Calculated properties

Compound, Symmetry, Method, Result
Mn3Cm2Sb3O14, #12, r2SCAN+U, abs(m_s) on Cm (SOC) 6.22 μ_B; net spin moment μ_S from a spin-orbit calculation 7.67 μB per formula unit
Li6OF4, #63, r2SCAN meta-GGA, r²SCAN bandgap excluding SOC 5.15 eV